Formula  Case  Method  Remark  log10(net TOF / s⁻¹) at 150 °C, without competing reactions  log10(net TOF / s⁻¹) at 250 °C, without competing reactions  log10(net TOF / s⁻¹) at 350 °C, without competing reactions
amorphous SiO2 surface with an OH density of 4.1 nm⁻²  reaction O-H* + Ru(tmm)(CO)3 → O-Ru(CO)3(tmm·H)* (Ru(tmm)(CO)3 = tricarbonyl(trimethylenemethane)ruthenium) at a full inhibitor layer of pivalic acid (bound by tBuCOOH + OH* → C5H9O2* + H2O; 2.8 per nm²), 1.45 nm² surface unit cell, gas-phase pressure of 10 Pa  transition-state theory on HSE06-D3(BJ)//r²SCAN+rVV10  not checked against measurements; one patch of a glass that a learned potential made; the product can fall back, so it assumes a further step that takes 1 s; the slab has a lower form; with estimated vibrations  -23.6  -21.1  -20.0